Calculated properties

r2SCAN meta-GGA predicts that a pair of substitutional manganese (replacing copper) and interstitial carbon atoms in CuAl2 (I4/mcm, #140) (θ phase structure, 96-site supercell) has a d(Mn–C) in the lowest-energy structure found of 2.15 Å.